r2SCAN run on extra Mn atom in organosilicate glass (SiCOH) with one methyl group to each Si, q = 0 e, averaged over the simulation cells (remark: the glass is a bond-switching model; an electronic state is unsure) finished: Bader charge of Mn (at the transition state of migration) = 0.80 e, net spin moment (at the transition state of migration) = 4.3 μB, distance from Mn to its nearest atom (at the transition state of migration) = 1.63 Å, strain energy of the glass (at the transition state of migration) = 4.27 eV
r2SCAN run on amorphous In-Ga-Zn oxide (In:Ga:Zn = 2:1:3), O atom (neighbours Zn at 1.98 Å (which has 4 O), Zn at 2.00 Å (5 O), Zn at 2.08 Å (4 O), In at 2.18 Å (5 O); 2.71 Å from the defect) at an O vacancy (charge +2; the missing O was bonded to 2 In and 1 Zn; nearest metals Zn at 2.3 Å, In at 2.3 Å, In at 2.8 Å, In at 3.1 Å and In at 3.2 Å) (remark: not checked against measurements; a learned potential made the glass; without the cell's charged background, about 0.2 eV higher per unit of positive charge; with the core hole its sign may differ) finished: initial-state O 1s binding-energy shift (relative to its element's mean in the defect-free film) = 0.05 eV, initial-state O 1s binding-energy shift (relative to the same atom without the defect) = 0.31 eV
PBEsol on HSE06 geometries run on 4H-SiC (P63mc), As on Si's site next to Mg on Si's site, 4H polytype, charge +1, spin 1, on the hexagonal site of Si and the quasi-cubic site of Si, about Cs symmetry, nucleus: C with 3 Si at 1.84 to 1.85 Å and 1 Mg at 2.11 Å, 3.49 Å from the atom with the most spin, mean of 2 alike finished: isotropic ¹³C hyperfine coupling a = 9.71 MHz, axial ¹³C hyperfine coupling b (A∥ = a + 2b) = 13.0 MHz, net spin on the atom (in its Voronoi cell) = 0.295 electrons
DD-r2SCAN run on ordered Hf0.5Zr0.5O2 (Pc), pair made of Si replacing Hf and Ta replacing Hf, ordered phase of the alloy, minimum-energy defect configuration at each q (remark: not checked against measurements) finished: lowest principal value of the elastic dipole (positive if it expands the crystal) (charge +1, Fermi level at the valence band top) = -15.3 eV, middle principal value of the elastic dipole (positive if it expands the crystal) (charge +1, Fermi level at the valence band top) = -3.2 eV, highest principal value of the elastic dipole (positive if it expands the crystal) (charge +1, Fermi level at the valence band top) = 7.4 eV